{"compound": "amorphous indium-zinc oxide (1:3 In:Zn)", "system": "Zn atom (bonded to 4 O; 2.79 Å from the defect) at an O vacancy (charge +2; the missing O was bonded to 4 Zn; nearest metals Zn at 1.5 Å, Zn at 1.9 Å, Zn at 2.8 Å, Zn at 2.9 Å and Zn at 3.0 Å)", "method": "DFT-r2SCAN", "remark": "such values missed their lab check; a learned potential made the glass; includes a lasting rearrangement of the glass", "⁶⁷Zn quadrupole coupling C_Q (eQV_zz/h) [MHz]": 25.3, "quadrupolar asymmetry": 0.46}
{"compound": "amorphous oxide with a metal composition of In:Ga:Zn = 1:4:1", "system": "Zn atom (bonded to 4 O; 4.00 Å from the defect) at interstitial H (charge -1; as H on metal; nearest metals Ga at 1.6 Å, Ga at 2.1 Å, In at 3.1 Å, Ga at 3.3 Å and Ga at 3.4 Å)", "method": "DFT-r2SCAN", "remark": "such values missed their lab check; a learned potential made the glass; usually not the lowest form at this charge; includes a lasting rearrangement of the glass", "⁶⁷Zn quadrupole coupling C_Q (eQV_zz/h) [MHz]": 29.1, "quadrupolar asymmetry": 0.39}
{"compound": "amorphous oxide with a metal composition of In:Ga:Zn = 1:1:2", "system": "Zn atom (bonded to 4 O at 1.89 to 2.02 Å), defect-free, melt-quenched sample 8", "method": "DFT-r2SCAN", "remark": "such values missed their lab check; a learned potential made the glass", "⁶⁷Zn quadrupole coupling C_Q (eQV_zz/h) [MHz]": 19.2, "quadrupolar asymmetry": 0.50}
{"compound": "amorphous Ga-Zn oxide (Ga:Zn = 5:1)", "system": "Zn atom (bonded to 4 O; 3.80 Å from the defect) at an O vacancy holding one H (charge +1; as H on metal; the missing O was bonded to 3 Ga; nearest metals Ga at 1.7 Å, Ga at 2.3 Å, Ga at 2.5 Å, Ga at 2.9 Å and Ga at 3.3 Å)", "method": "DFT-r2SCAN", "remark": "such values missed their lab check; a learned potential made the glass; the sign means little, as η is near 1", "⁶⁷Zn quadrupole coupling C_Q (eQV_zz/h) [MHz]": 15.3, "quadrupolar asymmetry": 0.91}
{"compound": "amorphous gallium-zinc oxide (2:1 Ga:Zn)", "system": "Zn atom (bonded to 4 O; 3.60 Å from the defect) at an O vacancy holding two H (charge 0; as two H on metals; the missing O was bonded to 2 Ga and 2 Zn; nearest metals Ga at 2.2 Å, Ga at 2.4 Å, Zn at 2.5 Å, Zn at 2.6 Å and Ga at 3.6 Å)", "method": "HSE06 on r2SCAN geometries", "remark": "such values missed their lab check; a learned potential made the glass", "⁶⁷Zn quadrupole coupling C_Q (eQV_zz/h) [MHz]": 26.2}
{"compound": "amorphous gallium-zinc oxide (1:5 Ga:Zn)", "system": "Zn atom (bonded to 4 O; 3.48 Å from the defect) at interstitial H (charge +1; as a hydroxyl; nearest metals Zn at 2.5 Å, Zn at 2.5 Å, Ga at 2.7 Å, Zn at 2.9 Å and Zn at 3.3 Å)", "method": "LAK on r2SCAN geometries", "remark": "such values missed their lab check; a learned potential made the glass; the sign means little, as η is near 1", "⁶⁷Zn quadrupole coupling C_Q (eQV_zz/h) [MHz]": -21.6}
{"compound": "amorphous In-Ga-Zn oxide (In:Ga:Zn = 2:1:2)", "system": "Zn atom (bonded to 3 O; to 4 O without the defect; 2.38 Å from the defect) at an O vacancy holding one H (charge +1; as H on metal; the missing O was bonded to 2 In and 1 Zn; nearest metals In at 2.1 Å, Zn at 2.5 Å, Zn at 2.6 Å, In at 2.7 Å and Zn at 3.2 Å)", "method": "HSE06 on r2SCAN geometries", "remark": "such values missed their lab check; a learned potential made the glass", "⁶⁷Zn quadrupole coupling C_Q (eQV_zz/h) [MHz]": 55.1}
{"compound": "amorphous oxide with a metal composition of In:Ga:Zn = 5:1:6", "system": "Zn atom (bonded to 5 O; 2.74 Å from the defect) at an O vacancy holding two H (charge +2; as one H on metal and a hydroxyl; the missing O was bonded to 1 In and 2 Zn; nearest metals Zn at 1.9 Å, Zn at 2.0 Å, In at 2.2 Å, Zn at 2.7 Å and Zn at 3.1 Å)", "method": "LAK on r2SCAN geometries", "remark": "such values missed their lab check; a learned potential made the glass; the sign means little, as η is near 1", "⁶⁷Zn quadrupole coupling C_Q (eQV_zz/h) [MHz]": 24.8}
{"compound": "amorphous oxide with a metal composition of In:Ga:Zn = 3:1:2", "system": "Zn atom (bonded to 4 O; 3.19 Å from the defect) at interstitial H (charge -1; as H on metal; nearest metals Ga at 1.7 Å, In at 1.9 Å, In at 2.3 Å, Zn at 3.2 Å and Ga at 3.5 Å)", "method": "DFT-r2SCAN", "remark": "such values missed their lab check; a learned potential made the glass; usually not the lowest form at this charge", "⁶⁷Zn quadrupole coupling C_Q (eQV_zz/h) [MHz]": 16.8, "quadrupolar asymmetry": 0.38}
{"compound": "amorphous oxide with a metal composition of In:Ga:Zn = 5:1:3", "system": "Zn atom (bonded to 4 O at 1.88 to 1.99 Å), defect-free, melt-quenched sample 5", "method": "DFT-r2SCAN", "remark": "such values missed their lab check; a learned potential made the glass", "⁶⁷Zn quadrupole coupling C_Q (eQV_zz/h) [MHz]": -18.6, "quadrupolar asymmetry": 0.25}
{"compound": "amorphous oxide with a metal composition of In:Ga:Zn = 2:1:3", "system": "Zn atom (bonded to 4 O; 3.32 Å from the defect) at an O vacancy (charge +2; the missing O was bonded to 3 In and 1 Zn; nearest metals In at 2.3 Å, In at 2.3 Å, In at 2.4 Å, Zn at 2.8 Å and Zn at 3.3 Å)", "method": "DFT-r2SCAN", "remark": "such values missed their lab check; a learned potential made the glass", "⁶⁷Zn quadrupole coupling C_Q (eQV_zz/h) [MHz]": 28.9, "quadrupolar asymmetry": 0.81}
{"compound": "amorphous indium-zinc oxide (1:5 In:Zn)", "system": "Zn atom (bonded to 4 O; 3.45 Å from the defect) at an O vacancy holding two H (charge +2; as one H on metal and a hydroxyl; the missing O was bonded to 4 Zn; nearest metals Zn at 1.9 Å, Zn at 2.0 Å, Zn at 2.2 Å, Zn at 2.4 Å and Zn at 2.7 Å)", "method": "DFT-r2SCAN", "remark": "such values missed their lab check; a learned potential made the glass; the sign means little, as η is near 1", "⁶⁷Zn quadrupole coupling C_Q (eQV_zz/h) [MHz]": 21.7, "quadrupolar asymmetry": 0.97}